Simulation summary

[GFN1-xTB (tight binding)] SiGe in No. 8, +1.2% isotropic strain within the (001) plane: energy relative to the unstrained cell = 2.717 meV/atom, mean in-plane stress, positive in tension = 1.556 GPa